DFT (r2SCAN) gives Sc3SiB6 (space group Cmcm, orthorhombic) an enthalpy of formation of -0.73 eV atom⁻¹.
RPBE predicts that a (210)-oriented surface of scandium nickel arsenide (ScNiAs) (space group Pnma, orthorhombic) has a RPBE molecular adsorption energy of NH3 of -0.80 eV.
DD-r²SCANH with spin-orbit coupling predicts that In4AlAs5 (space group I-4) has a theoretical bandgap energy of 0.81 eV.
hybrid DFT (HSE06) gives strontium tin oxide (Sr3Sn2O7) (space group Cmcm, orthorhombic) a theoretical bandgap energy of 4.09 eV.
DFT (r2SCAN) predicts that neodymium nickel germanide (Nd2NiGe3) (space group Imm2, orthorhombic) has a density of 7.41 g cm⁻³, an E_compound − E_competing phases of 49 meV/atom and a DOS at the Fermi level of 0.48 per eV per atom.
DFT (r2SCAN) gives niobium ruthenium boride (Nb7Ru6B8) (space group Immm, orthorhombic) (remark: the magnetic order is undecided) a total magnetic moment per atom of 0.07 Bohr magnetons per atom.
an optimally tuned hybrid predicts that antifluorite potassium sulfide has a theoretical bandgap energy of 4.88 eV.
DFT (r2SCAN) predicts that Sc5Ru3 (space group P4/mmm) has a volume of 18.9 Å³/atom.
DFT (r2SCAN) predicts that scandium hafnium arsenide (ScHf13As14) (space group P63, hexagonal) has a modulus of elasticity in shear of 74 GPa and an elastic modulus of 186 GPa.
DFT (r2SCAN) gives Sr19O18(O2)2 (space group P4/mmm) an enthalpy of formation of -2.73 eV atom⁻¹.
DFT (r2SCAN) gives intermetallic Sr5Pt2Zn5(10-2) surface (space group C2/m, monoclinic) a surface energy σ of 0.60 J/m².
DFT (PBEsol) gives La3Sb2Se3 (space group P4/nmm, tetragonal) a K0 of 66 GPa.
DFT (r2SCAN) predicts that Na2SiB3 (space group R-3m, rhombohedral) has a K0 of 55 GPa.
r²SCAN+U predicts that lead manganese oxide (Pb2MnO6) (space group P42/mnm, tetragonal) has a total magnetic moment per atom of 0.33 Bohr magnetons per atom.
DFT (r2SCAN) predicts that InGaN2 (space group Pna21) has a density of 6.63 g cm⁻³, an E_compound − E_competing phases of 16 meV/atom and an atomisation energy per atom of 4.06 eV atom⁻¹.
DFT (r2SCAN) predicts that magnesium boride (MgB) (space group P63/mmc, hexagonal) has a modulus of elasticity in shear of 59 GPa and an elastic modulus of 143 GPa.
DFT (r2SCAN) gives AgLu7Ge4O20 (space group P1, triclinic) a total magnetic moment per atom of 0.00 Bohr magnetons per atom.
DFT (r2SCAN) gives Ti2MoFe (space group Fm-3m) a density of 7.02 g cm⁻³, an E_compound − E_competing phases of 103 meV/atom, an atomisation energy per atom of 4.99 eV atom⁻¹ and a DOS at the Fermi level of 1.05 per eV per atom.
r²SCAN+rVV10 predicts that dinitrogen trioxide (N2O3) (space group P-421m, tetragonal) has an enthalpy of formation of 0.08 eV atom⁻¹.
DFT (r2SCAN) predicts that BiMn3IO24Se7 (space group P1, triclinic) has a total magnetic moment per atom of 0.00 Bohr magnetons per atom.
DFT (r2SCAN) gives LiBTeO5 (space group Cc, monoclinic) an enthalpy of formation of -1.77 eV atom⁻¹.
hybrid DFT (HSE06) predicts that ferrielectric CIPS has a theoretical bandgap energy of 2.62 eV.
DFT (r2SCAN) predicts that yttrium aluminum silicide (Y2AlSi) (space group Amm2, orthorhombic) has a total magnetic moment per atom of 0.00 Bohr magnetons per atom.
hybrid DFT (HSE06) predicts that intermetallic RbGa3 (space group I-4m2, tetragonal) has a theoretical minimum vertical gap between the valence and conduction bands of 0.77 eV and a theoretical Eg^SOC of 0.55 eV.